{"formula": "K2TiB2O6", "sg": "R-3m", "xc": "r²SCAN", "volume per atom [A^3/atom]": 11.8}
{"formula": "C3H6BiI2NS2", "sg": "C2/c", "xc": "r²SCAN+rVV10", "theoretical band gap Eg [eV]": 2.90}
{"formula": "Ba3YSb3", "sg": "C2/c", "case": "121Sb Mössbauer spectrum", "xc": "r²SCAN+rVV10", "average Mössbauer isomer shift (IS) referenced to InSb [mm/s]": 1.19}
{"formula": "Sn2ZnLa2", "sg": "C2/m", "xc": "r²SCAN", "C44 [GPa]": 61.1, "C55 [GPa]": 29.3, "C66 [GPa]": 33.2, "C15 [GPa]": 14.8, "C25 [GPa]": -1.0, "C35 [GPa]": 13.9}
{"formula": "Zn2Co3", "sg": "R-3m", "xc": "r²SCAN", "average QTAIM atomic volume of Co [Å3]": 11.7, "average QTAIM atomic volume of Zn [Å3]": 11.8}
{"formula": "NpSc2Li3Se6", "sg": "C2/m", "xc": "r²SCAN", "electron effective mass along the b axis [m_e]": 0.56, "conduction-band effective mass 5° off the bc-plane normal [m_e]": 0.60, "electron m* at 5° relative to the c axis [m_e]": 0.86}
{"formula": "Zn7Pt4Sr3", "sg": "C2/m", "xc": "r²SCAN", "ħω_p (intraband, unscreened) [eV]": 3.77, "lowest bare plasma energy over all polarisations [eV]": 3.19, "lowest plasmon frequency [eV]": 11.91, "−ε1/ε2 at 633 nm": 0.75, "αs (opaque sample) [%]": 34, "daylight transmission at 10 nm thickness [%]": 32}
{"formula": "Ca3Pd2P3", "sg": "Cmcm", "xc": "r²SCAN", "product of resistivity and electron mean free path along the least favourable axis [×10⁻¹⁶ Ω m²]": 63.0}
{"formula": "ZnHgKF6", "sg": "P-31c", "xc": "r²SCAN", "electric field gradient Vzz at K [×10²¹ V/m²]": -0.38, "ηQ(K)": 0.00, "magnitude of CQ(K) [MHz]": 0.559, "highest-frequency K NQR line [MHz]": 0.279, "electric field gradient Vzz at Zn [×10²¹ V/m²]": 1.26, "ηQ(Zn)": 0.00}
{"formula": "ZnCaSrAsP", "sg": "Cmc21", "xc": "r²SCAN", "avg. Bader charge (Sr) [e]": 1.44, "avg. Bader charge (Ca) [e]": 1.40, "avg. Bader charge (Zn) [e]": 0.40, "avg. Bader charge (As) [e]": -1.56, "avg. Bader charge (P) [e]": -1.68}
{"formula": "CrAgO4", "sg": "P21/c", "xc": "r²SCAN", "electron effective mass m* [m_e]": 2.10}
{"formula": "Ga6TcGd2", "sg": "Fm-3m", "xc": "r²SCAN", "Tc atomic magnetic moment μ(Tc) [μB]": 1.03}